First-principles data

polar Pca2₁ phase of ZrO2 with 6.25 cat.% Ta and N on 3.12% of anion sites, σ = 0, single SQS configuration, Zr30Ta2O62N2 by HSE06 on r2SCAN+rVV10 geometries (remark: not checked against measurements) => computed bandgap energy (counting any defect levels) 4.82 eV
monoclinic (P21/c) HfO2 with Ca on 3.12% of the cation sites and Mo on 3.12% of the cation sites, stress-free, one quasi-random Hf30CaMoO64 cell by HSE06 on r2SCAN+rVV10 geometries (remark: not checked against measurements) => computed bandgap energy (counting any defect levels) 2.86 eV
wurtzite AlN with Sr on 4.17% of the cation sites and Hf on 4.17% of the cation sites, stress-free, one quasi-random Al44Sr2Hf2N48 cell, lowest unconstrained path found for polarization reversal in 48 formula units by HSE06 on r2SCAN+rVV10 geometries => computed bandgap energy (at the transition state) 4.12 eV
an α-In2Se3-type monolayer of AlInSeTe2 (Te-Al-Se-In-Te from the bottom), relaxed from a polar start, fourfold metal below and sixfold above by r2SCAN meta-GGA (remark: not checked against measurements) => computed bandgap energy 1.10 eV
(Zn, Hf)-codoped w-AlN with Zn on 16.7% and Hf on 16.7% of cation sites, (0001) film, -1% biaxial strain, Al32Zn8Hf8N48 SQS cell, homogeneous polarization switching via the h-BN-like structure by HSE06 on r2SCAN+rVV10 geometries => computed bandgap energy (at the transition state) 2.29 eV
P42/nmc-phase ZrO2 whose cation sites are 12.5% Al and whose O sites are 3.12% vacant, the vacancies compensating the dopant, epitaxially strained to the (001) plane of the polar phase at -2% biaxial strain, in its own lowest-energy orientation, single Zr28Al4O62 SQS by HSE06 on r2SCAN+rVV10 geometries (remark: not checked against measurements; the tetragonal cell is distorted, and is tetragonal only on average) => computed bandgap energy (counting any defect levels) 5.29 eV
t-phase Hf0.75Zr0.25O2 (space group P42/nmc) with 3.12 cation% Si, σ = 0, single SQS configuration, Hf23Zr8SiO64 by DFT (PBEsol) (remark: not checked against measurements; the tetragonal cell is distorted, and is tetragonal only on average) => computed bandgap energy (counting any defect levels) 4.08 eV
HfO2:Ce (Pca2₁, Ce on 12.5% of cation sites), epitaxially strained to the (001) plane of the polar phase at 0% biaxial strain, in its own lowest-energy orientation, single Hf28Ce4O64 SQS by DFT (PBEsol) (remark: not checked against measurements) => computed bandgap energy (counting any defect levels) 2.02 eV
Gd-doped polar orthorhombic Hf0.75Zr0.25O2 (Pca2₁) with Gd on 6.25% of cation sites and charge-compensating vacancies on 1.56% of O sites, cell relaxed to zero stress, single Hf23Zr7Gd2O63 SQS, all units switched together through Pbcm, oxygen penetrating the cation planes by HSE06 on r2SCAN+rVV10 geometries (remark: 4f levels left out) => computed bandgap energy (at the transition state) 4.86 eV
CdI2-type ZnCl2 on HfS2 in antiparallel AbC BaC stacking, stacking sequence read from the bottom up, capital letters denote anions, lattice-matched by strain by rev-vdW-DF2 with spin-orbit coupling (remark: not checked against measurements) => computed bandgap energy 1.01 eV
wurtzite GaN with Be on 16.7% of the cation sites and Hf on 16.7% of the cation sites, stress-free, one quasi-random Ga32Be8Hf8N48 cell by HSE06 on r2SCAN+rVV10 geometries (remark: this method missed its lab check) => computed bandgap energy (counting any defect levels) 3.28 eV
a (111) superlattice of rock-salt MgO and BeO, 4 and 2 cation planes in turn, stress-free, space group P21/m by DFT (PBEsol) (remark: not checked against measurements) => computed bandgap energy 4.88 eV
AlN with dual cation substitution by Mg (8.33%) and Ti (8.33%) in the layered-hexagonal (h-BN-type) phase, layers held planar, in-plane lattice fixed to that of wurtzite (0001) at +2% biaxial strain, one Al40Mg4Ti4N48 special quasirandom structure by HSE06 on r2SCAN+rVV10 geometries (remark: this method missed its lab check) => computed bandgap energy (counting any defect levels) 2.25 eV
Be-doped polar orthorhombic Hf0.5Zr0.5O2 (Pca2₁) with Be on 3.12% of cation sites and charge-compensating vacancies on 1.56% of O sites, (111) thin film, in-plane biaxial strain +2%, one Zr16Hf15BeO63 quasirandom supercell, homogeneous ferroelectric switching along the Pbcm path in which O²⁻ penetrates the cation planes by HSE06 on r2SCAN+rVV10 geometries => computed bandgap energy (at the transition state) 5.08 eV
Al0.75Sc0.25N with dual cation substitution by Zn (2.08%) and Hf (2.08%) in the layered-hexagonal (h-BN-type) phase, layers held planar, σ = 0, single SQS configuration, Al34Sc12HfZnN48 by HSE06 on r2SCAN+rVV10 geometries (remark: this method missed its lab check) => computed bandgap energy (counting any defect levels) 3.09 eV
16-formula-unit rock-salt MgO supercell with 2 Li_Mg and 2 F_O, lowest arrangement found, stress-free, space group Fmmm by DD-PBE0 on r2SCAN+rVV10 geometries (remark: not checked against measurements) => computed bandgap energy 8.16 eV
(Sr, Si)-codoped w-GaN with Sr on 25% and Si on 25% of cation sites, unstressed, one Ga24Sr12Si12N48 SQS, +P to −P along the lowest unconstrained path located, 48 f.u. switched by HSE06 on r2SCAN+rVV10 geometries (remark: the saddle is unconfirmed) => computed bandgap energy (at the transition state) 2.13 eV
RP-type layered perovskite Ba4Zr3O10, (001) epitaxial film at a biaxial misfit strain of 0%, I4/mmm phase by DD-PBE0 on r2SCAN+rVV10 geometries (remark: not checked against measurements) => computed bandgap energy 5.10 eV
coherent, periodic (111) multilayer of perovskite-phase CaTiO3 and CaHfO3, P21/c phase, 3/1 cation-layer periodicity, no external stress by HSE06 on r2SCAN+rVV10 geometries (remark: not checked against measurements) => computed bandgap energy 4.25 eV
(Ca, Ge)-codoped w-GaN with Ca on 12.5% and Ge on 12.5% of cation sites, σ = 0, single SQS configuration, Ga36Ca6Ge6N48 by HSE06 on r2SCAN+rVV10 geometries (remark: this method missed its lab check) => computed bandgap energy (counting any defect levels) 2.21 eV
antipolar Pbca-Hf0.75Zr0.25O2 with 6.25% of the host cations replaced by barium and 3.12% of the oxygen sites left vacant to compensate, σ = 0, single SQS configuration, Hf23Zr7Ba2O62 by DFT (PBEsol) (remark: not checked against measurements) => computed bandgap energy (counting any defect levels) 3.96 eV
polar orthorhombic (Pca21) ZrO2 with Ca on 6.25% of the cation sites and W on 6.25% of the cation sites, stress-free, one quasi-random Zr28Ca2W2O64 cell by HSE06 on r2SCAN+rVV10 geometries (remark: not checked against measurements) => computed bandgap energy (counting any defect levels) 4.03 eV
wurtzite ZnO:Al with 12.5% cation-site substitution and 6.25% of cation sites vacant for charge compensation, σ = 0, single SQS configuration, Zn39Al6O48 by HSE06 on r2SCAN+rVV10 geometries (remark: this method missed its lab check) => computed bandgap energy (counting any defect levels) 2.60 eV
Be-substituted rocksalt MgO (12 Be_Mg per 16-f.u. cell), energetically most favorable arrangement found, stress-free cell (C2/m) by DFT (PBEsol) (remark: not checked against measurements; the rock-salt cell is probably only metastable; the structure is a saddle, not a minimum) => computed bandgap energy 5.75 eV